* GaTaO₄ (space group No. 1): r2SCAN meta-GGA (remark: doubtful) harmonic average of the effective mass of holes over crystal directions 3.529 m_0
* GeTiO4 (space group C2): DFT-LDA (remark: doubtful) harmonic average of the effective mass of holes over crystal directions 2.748 m_0
* Pb₂Cd₃S₄Se (space group No. 160): DFT-LDA harmonic average of the effective mass of holes over crystal directions 0.383 m_0
* LaAlP₂O₆ (space group No. 166): r2SCAN meta-GGA (remark: doubtful) harmonic average of the effective mass of holes over crystal directions 1.998 m_0
* Au₂MoO₄ (space group No. 227): DFT-LDA harmonic average of the effective mass of holes over crystal directions 2.533 m_0
* YBrClI (space group No. 2): MS1 (remark: doubtful) harmonic average of the effective mass of holes over crystal directions 3.411 m_0
* Zr₃Pt₂NiGe₃ (space group No. 156), +1% equibiaxial strain in (11-20): r2SCAN+SOC harmonic average of the effective mass of holes over crystal directions 0.454 m_0, E_strained − E_unstrained 3.069 meV atom⁻¹, half-trace of the in-plane stress tensor (compression negative) 2.596 GPa
* La2PbI2 (space group R-3m): DFT-LDA harmonic average of the effective mass of holes over crystal directions 0.629 m_0
* N (space group No. 136): vdW-DF-C09 harmonic average of the effective mass of holes over crystal directions 4.103 m_0
* KLi₂LaI₆ (space group No. 146): HSE06 hybrid DFT (remark: doubtful) harmonic average of the effective mass of holes over crystal directions 1.134 m_0
* InAl₅P₂As₄ (space group No. 156), external pressure of 0.5 GPa: r2SCAN meta-GGA harmonic average of the effective mass of holes over crystal directions 0.312 m_0
* CO2-III (space group Cmce), at 6 GPa: rVV10 (remark: doubtful: two programs disagree under rVV10) harmonic average of the effective mass of holes over crystal directions 2.124 m_0
* ramsdellite-type TiO₂: vdW-DF-cx harmonic average of the effective mass of holes over crystal directions 1.696 m_0 [experiment: TiO2 (anatase, I41/amd): hole mass = 0.8 m_e]
* K₂NaLaF₆ (space group No. 127): MS1 (remark: doubtful) harmonic average of the effective mass of holes over crystal directions 4.807 m_0
* GaBNP (space group No. 12): MGGAC harmonic average of the effective mass of holes over crystal directions 0.481 m_0
* S (space group No. 148), external pressure of 1.5 GPa: r2SCAN+rVV10 harmonic average of the effective mass of holes over crystal directions 2.031 m_0
* Ba₂SnTe₃ (space group No. 15): DFT (PBEsol) (remark: doubtful) harmonic average of the effective mass of holes over crystal directions 1.124 m_0
* TiS₂O₆ (space group No. 164): optB88-vdW harmonic average of the effective mass of holes over crystal directions 1.224 m_0
* SnSiO₄ (space group No. 65): mBJ harmonic average of the effective mass of holes over crystal directions 1.691 m_0
* C₃H₆N₁₀O₃ (space group No. 1): optB88-vdW harmonic average of the effective mass of holes over crystal directions 1.924 m_0
* Rb₂FeSe₂O₆ (space group No. 166): r2SCAN meta-GGA (remark: doubtful) harmonic average of the effective mass of holes over crystal directions 8.313 m_0
* CaO (space group No. 221), external pressure of 4 GPa: DFT (PBEsol) harmonic average of the effective mass of holes over crystal directions 0.681 m_0
* TiZrO4 (space group C2/m), -3% uniaxial strain along [001]: r2SCAN meta-GGA (remark: doubtful) harmonic average of the effective mass of holes over crystal directions 3.489 m_0
* Na₂MgBr₂Cl₂ (space group No. 139): r2SCAN meta-GGA harmonic average of the effective mass of holes over crystal directions 1.454 m_0
* LiH₃O₂ (space group No. 12), +1.5% equibiaxial strain in (001): r2SCAN+D3(BJ) (remark: doubtful) harmonic average of the effective mass of holes over crystal directions 3.281 m_0
* AgCNSe (space group No. 58), +2.4% equibiaxial strain in (010): DFT (PBEsol) harmonic average of the effective mass of holes over crystal directions 0.585 m_0, E_strained − E_unstrained 2.135 meV atom⁻¹, half-trace of the in-plane stress tensor (compression negative) 0.712 GPa
* VSnO₄ (space group No. 26): r2SCAN-L (remark: doubtful) harmonic average of the effective mass of holes over crystal directions 3.559 m_0
* GaNbO₄ (space group No. 12), +1.5% strain along the [100] axis, no transverse cell relaxation: DFT (PBEsol) (remark: doubtful) harmonic average of the effective mass of holes over crystal directions 2.503 m_0
* C₆H₈B₂Se₄ (space group No. 2): r2SCAN+rVV10 harmonic average of the effective mass of holes over crystal directions 3.699 m_0
* ZnIn4As4S (space group R3m): EV93 harmonic average of the effective mass of holes over crystal directions 0.108 m_0
* LaHfPO6 (space group P312): DFT-LDA harmonic average of the effective mass of holes over crystal directions 1.183 m_0
* C₂H₆N₄Se₂ (space group No. 14), +0.5% equibiaxial strain in (001): r2SCAN+D3(BJ) harmonic average of the effective mass of holes over crystal directions 1.403 m_0